First-principles data

compound, space group, method, result
Ac2CoMnO6, "Fm-3m, No. 225", r2SCAN+U, electron density of states mass 1.1 m_e; effective density of conduction states at 300 K 2.9e+19 per cm³; distance to the next conduction band of its spin 1.75 eV; distance to the conduction bottom of the other spin 0.82 eV; hole mass 0.61 m_e; hole density of states mass 2.9 m_e
KHg2VBr8, "P-1, No. 2", r2SCAN+rVV10, electron density of states mass 16 m_e; effective density of conduction states at 300 K 1.6e+21 per cm³; distance to the next conduction band of its spin 0.70 eV; hole mass 7.1 m_e; hole density of states mass 4.9 m_e; effective density of valence states at 300 K 2.7e+20 per cm³
Ca2SiS4, "Ama2, No. 40", r2SCAN, electron density of states mass 1.9 m_e; effective density of conduction states at 300 K 6.4e+19 per cm³; distance to the next conduction band 0.23 eV; hole mass 1.3 m_e; hole density of states mass 1.4 m_e; effective density of valence states at 300 K 4e+19 per cm³
lead-zinc melilite (Pb2ZnSi2O7), -, r2SCAN, electron density of states mass 0.39 m_e; effective density of conduction states at 300 K 6.1e+18 per cm³; distance to the next conduction band 1.27 eV; hole mass 3.8 m_e; hole density of states mass 3.7 m_e; effective density of valence states at 300 K 1.8e+20 per cm³